Calculated properties

gas-phase silylation reaction CuCl + SiH₄ → Cu(SiH₃) + HCl by ωB97X-D3(BJ) → length of the newly formed Cu–Si bond in the first product 2.25 Å, MBO(Cu–Si) for the new bond in the first product 1.07, Cu Hirshfeld charge (first product) 0.23 e, new H–Cl bond length in the second product 1.28 Å, second-product Mayer bond order for the newly created H–Cl bond 0.99